Simulation summary

Crystal; Case; Method; Remark; ¹⁷O quadrupole coupling constant (C_Q) [MHz]
InGaZnO4 in the amorphous phase; "O atom (bonded to 2 In and 2 Ga; 2.96 Å from the defect) at an O vacancy (charge 0; the missing O was bonded to 1 In, 1 Ga and 1 Zn; nearest metals Ga at 1.8 Å, In at 2.1 Å, Zn at 2.4 Å, Ga at 2.8 Å and Ga at 3.2 Å)"; HSE06 on r2SCAN geometries; "such values missed their lab check; a learned potential made the glass; it may ionize in a larger cell"; 2.41